Calculated properties

At the r2SCAN on HSE06 geometries level, a substitutional Pb impurity at the Mg site (PbMg) in magnesium monoxide in Fm-3m (charge +1, spin 1/2, about Oh symmetry, nucleus: Mg with 6 O at 2.03 to 2.11 Å, 4.27 Å from the atom with the most spin, mean of 6 alike) shows a ²⁵Mg quadrupolar coupling constant C$_{Q}$ of -3.78 MHz and a spin density integrated over the atom's Voronoi cell of 0.007 electrons.